Computed values

MgAg2Sn (P4/mmm)
functional: HSE06
lowest optical-branch frequency at the BZ center (negative for an imaginary mode): 72.12 cm-1

Ca2ZnHgAs2 (Cm)
functional: PBEsol
highest Γ-point phonon frequency of the simulation cell: 212.9 cm-1
energy of mixing ΔE_mix (reference states: CaZnAs and CaHgAs, both in space group C2/m): -16.17 meV per atom

In2Al5As6Bi (R3m)
functional: LDA
density of states within about 0.4 eV of the Fermi energy: 0.120 states/eV per atom

BaSr2CaPt (P4/mmm)
functional: HSE06
density of states within about 0.2 eV of the Fermi energy: 0.643 states/eV per atom

AlB2P3 (No. 156), on the lattice of AlB2As3
functional: SCAN
theoretical VBM–CBM gap: 1.10 eV

Sn3Ag2Ba (No. 191)
functional: MACE-MPA-0 (machine-learned potential)
remark: without LO-TO splitting
highest Γ-point phonon frequency: 119 cm-1

RbHI2 (No. 140)
functional: HSE06
theoretical VBM–CBM gap: 4.71 eV

RbMoTeO6 (P312), +1% uniaxial strain along [0001], other dimensions held
functional: HSE06
density of states within about 0.2 eV of the Fermi energy: 0.167 states/eV per atom

Tl2VF4 (No. 139), +2.4% biaxial strain in the (001) plane
functional: HSE06
mean atomic volume: 18.2 Å³/atom

GaZn2Cu4Mg (No. 123)
functional: HSE06
remark: without LO-TO splitting
highest Γ-point phonon frequency: 278 cm-1

ZnBa2Te2F2 (No. 115), +2.25% shear strain between [001] and [100]
functional: r2SCAN
static relative permittivity: 12.1

HfZnLa2O6 (No. 148)
functional: r2SCAN
mean atomic volume: 13.2 Å³/atom